1. silica (No. 12): evGW0@PBEsol calculated largest eigenvalue gap in the neighborhood of the Fermi level 9.224 eV, calculated highest occupied to lowest unoccupied eigenvalue gap 9.224 eV; vs lab value: SiO2 (hexagonal, P3121): band gap = 8.9 eV (direct)
2. AlInPSb (No. 25), neutral Sb_P (site 2 of 3), 24-atom cell: AM05 calculated largest eigenvalue gap in the neighborhood of the Fermi level 0.453 eV, calculated highest occupied to lowest unoccupied eigenvalue gap 0.453 eV